Simulation summary

| Formula | Space group | System | Method | Remark | Result |
|---|---|---|---|---|---|
| Ni3CoLu2 | R-3m | - | r²SCAN | - | density of states within about 0.2 eV of the Fermi level 0.678 states/eV per atom; spin polarisation near the Fermi level -25.92 %; largest spin moment on one atom 1.618 μB |
| Pb2S3 | R-3m | lattice fixed to that of Sn2S3 | r2SCAN+rVV10+SOC | - | density of states within about 0.2 eV of the Fermi level 0.461 states/eV per atom |
| YCd2 | Fd-3m | lattice fixed to that of Mg2Y | mBEEF | - | density of states within about 0.2 eV of the Fermi level 0.831 states/eV per atom |
| Y3ScO | Pm-3m | - | WC | - | density of states within about 0.2 eV of the Fermi level 1.147 states/eV per atom; shear modulus (Hill average) 33.09 GPa; Young's modulus (Hill average) 86.30 GPa; elastic constant C11 94.64 GPa; elastic constant C12 62.75 GPa; elastic constant C44 53.71 GPa |
| In4AsP3 | Pm-3m | - | r²SCAN | - | density of states within about 0.2 eV of the Fermi level 0.572 states/eV per atom |
| AlAgMg | Cmcm | - | LDA (VWN) | - | density of states within about 0.2 eV of the Fermi level 0.295 states/eV per atom |
| Bi2IrLiO6 | R3 | (11-20) plane strained biaxially by -2.4% | GGA-PBEsol | - | density of states within about 0.2 eV of the Fermi level 0.480 states/eV per atom; energy relative to the unstrained cell 5.385 meV/atom; mean in-plane stress, positive in tension -2.911 GPa |
| ReCrB2 | Amm2 | - | AM05 | - | density of states within about 0.2 eV of the Fermi level 0.601 states/eV per atom; mean Fermi velocity 4.323 10⁵ m/s |
| Au2TiHf | P4mm | - | r2SCAN-L | - | density of states within about 0.2 eV of the Fermi level 0.522 states/eV per atom; mean Fermi velocity 4.341 10⁵ m/s |
| MoCr2Nb2Ta | Cmmm | (010) plane strained biaxially by -1.2% | r²SCAN | - | density of states within about 0.2 eV of the Fermi level 0.747 states/eV per atom; energy relative to the unstrained cell 4.631 meV/atom; mean in-plane stress, positive in tension -4.232 GPa |
| ZnIrBa2N | P4/mmm | uniaxial strain ε = +1% along [110] | HSE | - | density of states within about 0.2 eV of the Fermi level 0.425 states/eV per atom; energy relative to the unstrained cell 0.272 meV/atom; uniaxial stress, positive in tension 0.361 GPa |
| CuRu2 | P-6m2 | - | LDA | - | density of states within about 0.2 eV of the Fermi level 0.884 states/eV per atom; largest spin moment on one atom 0.000 μB |
| YGe3 | Cmcm | uniaxial strain ε = -1% along [010] | GGA-PBEsol | - | density of states within about 0.2 eV of the Fermi level 0.320 states/eV per atom; energy relative to the unstrained cell 0.787 meV/atom; uniaxial stress, positive in tension -1.242 GPa |
| Al2Y4O | I4/mmm | - | r²SCAN | doubtful: the average over energy may be far from the value at the Fermi level itself, and can even change the other way | density of states within about 0.2 eV of the Fermi level 0.414 states/eV per atom |
| AlB2-type tantalum diboride | - | uniaxial strain ε = -3% along [11-20] | WC | - | density of states within about 0.2 eV of the Fermi level 0.340 states/eV per atom; mean Fermi velocity 8.661 10⁵ m/s; energy relative to the unstrained cell 14.99 meV/atom; uniaxial stress, positive in tension -17.54 GPa |
| Ni5Mn | P-6m2 | - | HSE | - | density of states within about 0.2 eV of the Fermi level 0.356 states/eV per atom; spin polarisation near the Fermi level -33.85 %; largest spin moment on one atom 4.066 μB |